Computed values

formula & space group & case & method & remark & result & experiment \\
\hline
Pt2CoNi & P2/m & - & EAM (force field) & - & bulk modulus B 222 GPa & - \\
NaCl-type KI & - & - & GGA-PBEsol & - & mass per unit volume 3.197 g/cc; mean NN distance 3.506 Å; length of lattice vector a 7.013 Å; mean bond length between the I site and its 6 nearest neighbours 3.506 Å & density = 3.13 g/cm³ (cubic, specific gravity), a = 7.06 Å \\
TiNbO4 & Pca21 & - & r²SCAN & - & max. atomic spin moment m$_s$ 0.497 μB & - \\
B2 C2 Hg1 Li1 & P-3m1 & 6 GPa & PBE+D3(BJ) & - & length of lattice vector a 2.734 Å; lattice constant c 8.913 Å; mass per unit volume 7.284 g/cc; mean NN distance 1.888 Å; smallest first-neighbour distance of mercury 2.734 Å; first-shell Hg bond distance (max.) 2.734 Å & - \\
InAl2P2As & P3m1 & - & LAK & - & lowest optical phonon frequency at Γ (imaginary shown as negative) 82.36 1/cm & - \\
Mo3 Na1 Se3 & P6$_3$/m & - & SevenNet-0 (machine-learned potential) & - & volume per atom 21.7 Å^3/atom & - \\
Cu2 Pt1 Rh1 & P4/mmm & keeping the RhPtAl$_2$ lattice & GGA-PBE & - & density of states N(E) averaged over approximately E$_F$ ± 0.2 eV 1.447 states/eV per atom; average electron speed at the Fermi level 2.462 10⁵ m/s; spin polarization P close to the Fermi level -24.02 %; max. atomic spin moment m$_s$ 0.471 μB & - \\
O3 Sr1 Zr1 & R3m & - & rigid-ion Morse (force field) & doubtful & lowest optical phonon frequency at Γ (imaginary shown as negative) 93.09 1/cm & - \\